| formula | symmetry | case | method | result |
|---|---|---|---|---|
| Ca<sub>4</sub>Sb<sub>5</sub> | I4/mmm, #139 | - | PBEsol | atomic volume 28.7 Å^3/atom |
| Fe<sub>11</sub>B<sub>3</sub> | Fm-3m, #225 | - | r2SCAN | maximum local magnetic moment 3.06 μ_B; volume magnetization μ<sub>0M</sub> 2.11 T; abs(P(E<sub>F</sub>)) 50 %; energetic preference for ferromagnetism over the lowest-lying alternative ordering 95 meV per magnetic atom |
| Ni<sub>2</sub>B (110) | Fm-3m, #225 | treated as non-magnetic | r2SCAN | work function φ 4.99 eV |
| Pa2Ni9P | R3m | - | r2SCAN | theoretical VBM–CBM gap 0.00 eV |